Q: What does RPBE//rev-vdW-DF2 give for the reaction Ru(EtCp)2* → Ru(cyclo[C(CHCH3)CHCHCHCH])(EtCp)* + H* on Al-terminated RuAl(100) precovered with 1.9 CH3CH(CH2)CH3 per nm² (1.61 nm² surface supercell) (remark: the reactant is unbound in this method, so this means little)?
A: The Ea from the adsorbed reactant is 1.50 eV.

Task: estimate the r2SCAN+rVV10//rev-vdW-DF2 result for the elementary step SiH2I2* → SiHI2* + H* on the Si termination of CoSi2(111) at 6.3 nm⁻² I precoverage (1.12 nm² surface supercell) (remark: the same calculation in rev-vdW-DF2 missed its lab check on clean surfaces' barriers; the layer has a lower arrangement that the search missed).
Answer: Ea from the adsorbed reactant 0.98 eV and TS energy vs. gas-phase reactant 0.32 eV